Calculated properties

Formula  Symmetry  Case  Method  Remark  Result  experiment
TiSnS2Se2  Pm  at 6 GPa  r2SCAN+D3(BJ)  without LO-TO splitting  highest Γ-point phonon frequency 354 cm⁻¹  -
CdNa2S3SiTe  #8  -  PET-MAD-S 1.6 (machine-learned potential)  -  bulk elastic modulus 33 GPa  -
PtV5  #65  -  PBEsol+SOC  -  calculated VBM–CBM gap 0.00 eV  -
CsIOS2  #8  -  r2SCAN meta-GGA  -  ⟨ε∞⟩ 4.255; isotropically averaged refractive index n(λ → ∞) 2.063  -
Rb2TeBr6 (rubidium hexabromotellurate(IV))  #87  -  SevenNet-l3i5 (machine-learned potential)  -  cell volume per atom 38.6 Å^3/atom  -
F6RhSb  #148  -  r2SCAN meta-GGA  without LO-TO splitting  highest Γ-point phonon frequency 520 cm⁻¹  -
Al3BiInP3  #156  4.5 GPa  r2SCAN meta-GGA  -  volume strain εV -5.660 %  -
H4SeTe3Tl4  #1  -  PBEsol+D3(BJ)  doubtful: it includes the strain energy of another functional's geometry  formation energy from the elements 0.05 eV atom⁻¹  -
As3GaIn2  #156  -  DFT (PBEsol)  -  cell volume per atom 26.4 Å^3/atom  -
SrInCuS3  Cmcm  on the lattice of SrYCuS3  DFT (PBEsol)  -  calculated direct gap Eg,dir 0.446 eV  -
La2TeTl  #63  -  r2SCAN meta-GGA  -  DOS within ~0.2 eV of EF 0.659 states/eV per atom  -
Ag2SrZn3  #191  at the lattice parameters of SrAu3Ag2  r2SCAN meta-GGA  -  e-ph resistivity at room temperature (I ∥ ab) 23.86 micro-ohm cm; c-axis ρe-ph at room temperature 14.17 micro-ohm cm; λ 0.696; electron mean free path at room temperature 6.441 nm  -
orthorhombic tricopper germanide  -  +1% equibiaxial strain in (010)  DFT (PBEsol)  -  lowest zone-center optical phonon frequency (negative if imaginary) 100.8 cm⁻¹  -
Ni3Si2  #166  -  r2SCAN meta-GGA  -  formation energy from the elements -0.46 eV atom⁻¹  Ni3Si2 (orthorhombic, Cmc21): formation enthalpy -224 kJ/mol (298 K)
Cs4H4S2TeSe  Cm  -  BLYP  -  electron effective mass 0.42 m₀  -
O9Pb3Sc4  #148  at the lattice parameters of Ba3Sc4O9  M06-SX  -  calculated direct gap Eg,dir 3.681 eV  -
Ag2Cl6NaSc  #146  +1.5% equibiaxial strain in (0001)  HSE06 hybrid DFT  -  calculated direct gap Eg,dir 4.469 eV  -
GeRu4Zn2Zr  #123  -  optB88-vdW  -  calculated VBM–CBM gap 0.00 eV  -
NiAs-type magnesium selenide  -  -  r2SCAN0  -  calculated VBM–CBM gap 4.50 eV  MgSe (zinc blende, F-43m): band gap 4.05 eV (300 K)
BaMg2S2Se  #71  +3% [001] uniaxial strain  DFT (PBEsol)  -  cell volume per atom 23.9 Å^3/atom  -
PbSnTe3Tl2  #8  -  HSE06 hybrid DFT  -  formation energy from the elements -0.33 eV atom⁻¹  -
AgBa2FO2  #166  -  LDA+U  -  elastic stiffness coefficient c44 14.51 GPa; Poisson's ratio (Voigt–Reuss–Hill average) 0.392; longitudinal wave velocity of the polycrystalline aggregate 3.692 km/s; transverse elastic wave velocity in the polycrystal 1.558 km/s; Debye temperature ΘD from the average sound velocity 189.4 K  -
ordered Nb0.125Ta0.875  #123  -  HSE06 hybrid DFT  without LO-TO splitting  highest Γ-point phonon frequency 194 cm⁻¹  -
VBiO5  C2/c  +0.75% biaxial strain in the (001) plane  PET-OMat-S+D3(BJ) (machine-learned potential)  -  cell volume per atom 16.1 Å^3/atom  -